First-principles data

crystal, symmetry, system, functional, remark, result
HKO (001), No. 14, -, DFT (r2SCAN), -, ionization energy 3.9 eV
CuGeTi (001), No. 139, slab: large, RPBE, -, adsorption energy of atomic hydrogen at the GGA-RPBE level 0.12 eV
Al2GeSe4, P-3m1, -, r²SCAN+D4, -, mass per unit volume 4.25 g/cm³; formation energy ΔE_cp relative to the most competing phases 78 meV per atom
AlPt2Zn (100), No. 4, -, DFT (r2SCAN), "on (100), C next to Pt, O to Al and Zn", r2SCAN CO2* dissociation barrier 0.61 eV; dissociative adsorption barrier of gas-phase CO2 (r2SCAN) 0.45 eV; CO2 dissociation TS energy (r2SCAN) 0.45 eV
Ba8Ca3HgO24Se4 (211), No. 221, -, DFT (r2SCAN), -, γ_surf 1.4 J m-2
N2TaTi3 (130), No. 63, -, DFT (r2SCAN), -, γ_surf 2.5 J m-2
K6O12Si4Sr, No. 12, -, DFT (r2SCAN), -, shear modulus μ 22 GPa; elastic modulus 56 GPa
Co2PSiTaTi, No. 115, -, r²SCAN+rVV10, -, formation energy from the elements -0.8 eV/atom
Be2S24Zn23, No. 8, -, DFT (r2SCAN), -, magnetic moment per atom 0.0 μ_B/atom
Nb2Ga5Ge, P-4m2, -, DFT (r2SCAN), -, magnetic moment per atom 0.0 μ_B/atom
Mn3O10Re2, No. 166, -, r²SCAN+rVV10, -, bulk modulus B 20 GPa
Hf2Zr2NbC4N, P63/mmc, -, DFT (r2SCAN), -, atomic volume 12 Å³/atom
Ni12Ga4N3, Im-3m, -, DFT (r2SCAN), -, formation energy from the elements -0.2 eV/atom
PaPt3, No. 221, -, DFT (r2SCAN), -, largest atomic magnetic moment 0.71 Bohr magnetons; μ_0M_s 0.16 T; magnitude of the spin polarization at the Fermi level 97 %; energy of the lowest non-ferromagnetic order relative to the ferromagnetic state 43 meV per magnetic atom
Li2MgNiAs2, I-42d, -, r²SCAN+rVV10, -, largest atomic magnetic moment 1.07 Bohr magnetons; μ_0M_s 0.00 T; energy of the lowest non-ferromagnetic order relative to the ferromagnetic state -66 meV per magnetic atom
wurtzite SZn, -, -, r²SCAN+rVV10, -, magnetic moment per atom 0.0 μ_B/atom
HfZn, No. 166, -, DFT (r2SCAN), -, mass per unit volume 11.50 g/cm³; formation energy ΔE_cp relative to the most competing phases 11 meV per atom; cohesion energy 4.15 eV/atom; DOS(E_F) 0.58 per eV per atom
CuGa2Li4S8Sb, No. 7, -, r²SCAN+rVV10, -, mass per unit volume 3.16 g/cm³; formation energy ΔE_cp relative to the most competing phases 21 meV per atom; cohesion energy 3.71 eV/atom
LaNaSe2, No. 141, -, DD-r²SCANH with spin-orbit coupling, -, DD-r2SCANH minimum direct gap minus fundamental gap 0.00 eV
HfSnS3, P21/m, -, r²SCAN+rVV10, -, bulk modulus B 24 GPa
ZrP, Fm-3m, -, DFT (r2SCAN), -, formation energy from the elements -1.5 eV/atom
Al2CsHf2N10Sc5, No. 164, -, r²SCAN+rVV10, -, shear modulus μ 117 GPa; elastic modulus 288 GPa
C6Ge2Ti3Zr4, No. 194, -, DFT (r2SCAN), -, atomic volume 13 Å³/atom
O4PdSb, No. 18, -, DFT (r2SCAN), -, bulk modulus B 192 GPa